Computed values

Crystal	Space group	System	Functional	Remark	Surface energy γ [J m⁻²]	expt.
(11-20)-oriented Ga4P2AsSb surface	#160	6.0 Å thick layer	MACE-MPA-0 (machine-learned potential)	-	0.54	-
(11-20)-oriented Ca2SbCl surface	#156	6.9 Å thick layer	PBEsol	-	0.54	-
(001)-oriented rocksalt NbC surface	#225	13.4 Å thick layer	r2SCAN	doubtful: it includes the strain energy of another functional's geometry	1.39	NbC (Fm-3m): mean surface energy = 2.35 J/m²
(10-10)-oriented TiSiC2 surface	#186	11.2 Å thick layer	PBE	doubtful: it includes the strain energy of another functional's geometry	1.89	-
(100)-oriented Ta2O5 surface	#59	3.8 Å thick layer	PBE	doubtful: it includes the strain energy of another functional's geometry	0.54	-
zinc-blende TiC	F-43m	(110) surface, 11.7 Å film	PBEsol	doubtful: it includes the strain energy of another functional's geometry	2.05	TiC (Fm-3m): mean surface energy = 1.19 J/m² (face)
(100)-oriented TiSe surface	#62	9.6 Å thick layer	PBEsol	-	1.41	-
(001)-oriented rutile-type ZrO2 surface	-	8.2 Å thick layer	PBEsol	doubtful: it includes the strain energy of another functional's geometry	1.92	ZrO2 (monoclinic, P21/c): mean surface energy = 3.4 J/m² (surface enthalpy, anhydrous surface, averaged over facets, calorimetry on nanoparticles)
(0001)-oriented SnO2 surface	#154	8.4 Å thick layer	r2SCAN	-	0.59	-
(100)-oriented TiIrO4 surface	#65	12.8 Å thick layer	SevenNet-0 (machine-learned potential)	-	0.65	-
(11-20)-oriented wurtzite InN surface	-	5.4 Å thick layer	PET-OMAD-S (machine-learned potential)	-	1.46	-
(110)-oriented body-centered tetragonal Sn surface	#139	10.3 Å thick layer	MACE-MPA-0 (machine-learned potential)	doubtful	0.33	Sn (I41/amd): mean surface energy = 0.685 J/m² (solid-vapour, at the melting point)
(11-20)-oriented ZrNbCN surface	#160	4.8 Å thick layer	SevenNet-0 (machine-learned potential)	-	2.30	-
AuSn2	Fm-3m	(111) surface, 3.8 Å film	PET-OMat-S (machine-learned potential)	-	0.34	-
InGa2PSb2	Imm2	(010) surface, 6.4 Å film	PET-OMat-S (machine-learned potential)	-	0.49	-
SrZrO2	R3m	(11-20) surface, 5.4 Å film	r2SCAN	-	0.53	-
galena (PbS)	-	(001) face, 8.8 Å thick layer	PET-MAD-S 1.6 (machine-learned potential)	-	0.33	-
(110)-oriented HfTi2N3 surface	#139	4.4 Å thick layer	PBE	-	1.36	-
(100)-oriented RuIr5 surface	#12	6.6 Å thick layer	PET-MAD-S 1.6 (machine-learned potential)	-	2.52	-
(101)-oriented NiIn2 surface	#140	10.5 Å thick layer	PBE	-	0.66	-
(11-20)-oriented wurtzite CdSe surface	-	6.4 Å thick layer	revTPSS	doubtful: it includes the strain energy of another functional's geometry	0.27	-
(110)-oriented Sc2ZnAl surface	#225	4.7 Å thick layer	BLYP	doubtful: it includes the strain energy of another functional's geometry	1.14	-
(100)-oriented CuNbO3 surface	#12	5.1 Å thick layer	MACE-MPA-0 (machine-learned potential)	-	0.32	-
(110)-oriented NiCu surface	#12	9.5 Å thick layer	r2SCAN	doubtful: it includes the strain energy of another functional's geometry	2.23	-